Simulation summary

* (2×1) Ge(100) with one hydrogen atom chemisorbed on each atom of the surface dimers, etch step (*Ge)2(*GeH)GeH + F(g) → (*Ge)2(*GeH)Ge• + HF(g) (F• taking H), lateral cell size: 1.28 nm²: r2SCAN+rVV10 Δμ⊥ per cell (outward positive, post-step minus pre-step surface, any gas product gone) -0.02 e Å
* otherwise passivated Si(001)-(2×1):Cl surface, reaction SiH3Cl(g) → SiH2Cl* + H* (dissociative adsorption) at the two atoms of one dimer (bare Si and bare Si), computational cell spanning 2.36 nm^2: r2SCAN+rVV10 outward dipole change Δμ per cell (TS − initial surface) 0.02 e Å, Hirshfeld (stockholder) charge of the reacting H atom in the transition structure -0.05 e, change in the cell's outward dipole (with the products adsorbed, from the surface before the step) 0.00 e Å
* Si0.5Ge0.5(100)-2×1 with one H saturating the dangling bond of each dimer atom, etch step (*Si)2SiH2 + H(g) → (*Si)SiH3 + *Si• (H• breaking the Si-Si back bond; once the site has reacted with 1 H2), at a site with one Si that starts bonded to H at 1.49, H at 1.49, Si at 2.35 and Si at 2.35 Å, whose 2.35 Å bond breaks, 1.22 nm² cell: r2SCAN+rVV10 (remark: one random arrangement of the alloy) dipole change Δμ per cell along the outward surface normal (adsorbed-product state minus starting surface) -0.03 e Å
* SiC (4H polytype, (0001) surface, one OH on every top Si), etch step (*C)3Si(OH) + HCl(g) → (*C)3SiCl + H2O(g) (HCl replacing OH), lateral cell size: 0.98 nm²: r2SCAN+rVV10 (remark: on the hexagonally stacked one of this polytype's two terraces; the saddle may be that of another motion) dipole change Δμ per cell along the outward surface normal (TS minus starting surface) -0.93 e Å
* F/SiO2(0001) (α-quartz, F coverage 9.7 nm⁻²), etch step (*O)SiF3 + CF2(g) → SiF3-CF2-*O (CF2 inserting into the Si-O back bond; once the site has reacted with 1 HF), lateral cell size: 1.44 nm²: r2SCAN+rVV10 dipole change Δμ per cell along the outward surface normal (TS minus starting surface) 0.21 e Å, dipole change Δμ per cell along the outward surface normal (adsorbed-product state minus starting surface) -0.13 e Å
* a-Si3N4 surface at coverages of 4.3 nm⁻² for NH2 and 4.3 nm⁻² for NH, etch step (*N)2SiF2 + HF(g) → (*N)SiF3 + *NH (HF breaking the Si-N back bond, with a neighbouring group of the surface as the proton's relay; once the site has reacted with 1 HF), Si site with initial bond lengths Si-F 1.59, 1.61 Å and Si-N 1.73, 1.75 Å, breaking the 1.73 Å bond, 1.16 nm² cell: r2SCAN+rVV10 (remark: its edge-sharing tetrahedra may be unusually reactive; one patch of a glass that a learned potential made; one site of one small amorphous model; the product has a lower form; the surface is metastable, as it has a lower form) dipole change Δμ per cell along the outward surface normal (adsorbed-product state minus starting surface) -0.01 e Å
* AlN(0001), with NH2 on three in four of the top Al atoms and NH3 on the rest, etch step *Al + *NH2 + HF(g) → *Al-F + NH3(g) (HF turning NH2 into NH3), 1.00 nm² cell: r2SCAN+rVV10 (remark: the polar slab has an unscreened field) Δμ⊥ per cell (outward positive, post-step minus pre-step surface, any gas product gone) -0.10 e Å
* amorphous Si2N2O with 1.7 NH2, 3.4 OH and 3.4 NH per nm², etch step (*NH)(*O)SiF2 + HCl(g) → (*O)SiClF2···*NH2 (HCl adding across the Si-N back bond; once the site has reacted with 1 HF), at the Si that starts bonded to F at 1.58, F at 1.60, O at 1.62 and N at 1.68 Å, 1.18 nm² cell: r2SCAN+rVV10 (remark: its edge-sharing tetrahedra may be unusually reactive; one patch of a glass that a learned potential made; one site of one small amorphous model; other bonds change too; the surface is metastable, as it has a lower form) dipole change Δμ per cell along the outward surface normal (adsorbed-product state minus starting surface) -0.63 e Å
* monolayer MoS2, with one top S in 16 missing, etch step Br2(g) → Br (held as an anion, near the surface but with no covalent bond to it) + Br (on 3 Mo) (Br2 breaking its Br-Br bond), lateral cell size: 1.40 nm²: r2SCAN+rVV10 dipole change Δμ per cell along the outward surface normal (adsorbed-product state minus starting surface) -0.68 e Å